DFT results

gas-phase fragmentation pathway [PbF]⁻ → [F]⁻ + Pb by ωB97M-V//ωB97X-D3(BJ) (remark: not checked against measurements; an atom's spin-orbit lowering may be too small) → dissociation energy (T = 0 K) 1.71 eV
pair of neutral Sc and Br atoms in vacuum, collision treated classically, repulsive wall only, lowest state found, as a function of relative translational energy by scalar-relativistic ωB97M-V (remark: not checked against measurements) → momentum transfer cross-section σ$_{mt}$ at a collision energy of 100 eV 4.15 Å², momentum transfer cross-section σ$_{mt}$ at a collision energy of 300 eV 2.45 Å², momentum transfer cross-section σ$_{mt}$ at a collision energy of 1000 eV 1.20 Å², momentum transfer cross-section σ$_{mt}$ at a collision energy of 3000 eV 0.587 Å²
vacant O site near the interface of SiO$_2$ on the (001) surface of Si$_{0.75}$Ge$_{0.25}$ strained to Si, 2.0 Å into the amorphous SiO2 from interface 1, total charge 0, reaction: Si-Si + H2 → Si-H + H-Si by DFT-HSE06 (remark: one path at one site in one model; may include a change elsewhere in the stack; not checked against measurements) → relative energy of the transition state (zero: separated neutral site and H$_2$ gas molecule) 2.12 eV, final-state energy relative to the isolated neutral site and gas-phase H$_2$ -0.36 eV
MgO [Fm-3m], vacancy of Mg next to interstitial H, charge 0, spin 1/2, about C4v symmetry by r²SCAN on HSE06 geometries (remark: HSE06, which gave the structure, may spread the hole too far) → sum of H atomic spin populations 0.00 electrons, sum of Mg atomic spin populations -0.02 electrons, sum of O atomic spin populations 1.02 electrons
the reaction AlH(hfac)* → Al(hfac)* + H* on Rh(111), hfac: hexafluoroacetylacetonate by harmonic transition-state theory on RPBE//rev-vdW-DF2 → log10 of the forward rate constant in s⁻¹ at 200 °C 12.5, log10 of the forward rate constant in s⁻¹ at 300 °C 12.7, log10 of the forward rate constant in s⁻¹ at 400 °C 12.8, log10 of the site-normalized backward rate constant in s⁻¹ at unit coverages, 300 °C 13.1
splitting of chemisorbed COOH into adsorbed CO$_2$ and a hydrogen adatom on Si-terminated NbSi$_2$(10$\bar{1}$2) by rev-vdW-DF2 (remark: this method missed its lab check) → barrier height from the adsorbed reactant to the transition state 0.78 eV
reaction 2 RuAl(s) + Al(CH3CH(CH2)CH3)3(g) → Ru2Al3(s) + 21/4 C(s) + 27/4 CH4(g) by optB88-vdW//rev-vdW-DF2 (remark: this method missed its lab check, putting depositions too far uphill) → electronic energy change of the reaction, ΔE -3.37 eV, Gibbs free energy change at 200 °C for gaseous reactants and products each at 1 bar -7.19 eV, Gibbs free energy change at 300 °C for gaseous reactants and products each at 1 bar -7.90 eV, Gibbs free energy change at 400 °C for gaseous reactants and products each at 1 bar -8.58 eV
Br_Se point defect in suspended monolayer 2H-MoSe$_2$ by DFT-HSE06 (remark: such sites, shapes and spins missed their lab check) → total magnetic moment (spin only) in charge state +1 0.0 μ_B, nearest-neighbour Br–Mo distance in charge state +1 2.57 Å, Br Bader charge, charge state +1 -0.41 e, total magnetic moment (spin only) in charge state 0 1 μ_B, nearest-neighbour Br–Mo distance in charge state 0 2.59 Å, Br Bader charge, charge state 0 -0.45 e